{"compound": "low-cristobalite SiO2 (101) facet terminated by single silanols at 4.9/nm²", "system": "Te atom (in C5H14OSbSiTe; bonded to Si and Sb) of the adsorbed product of the step O-Sb(OEt)2* + Te(SiMe3)2 → O-Sb(OEt)(Te(SiMe3))* + SiMe3(OEt) (earlier: Sb(OEt)3 binds at O-H and loses OEt as EtOH), coverage 0.61 per nm²", "method": "r2SCAN on r2SCAN+rVV10 geometries", "remark": "the product may have lower forms; less sure, as electrons probably drifted into a level that the hole pulls down", "Bader charge of Te (with the core hole, counting its charge) [e]": -0.39, "adsorbate's gain of Bader electrons with the core hole (which overstates the charge transfer)": 0.13}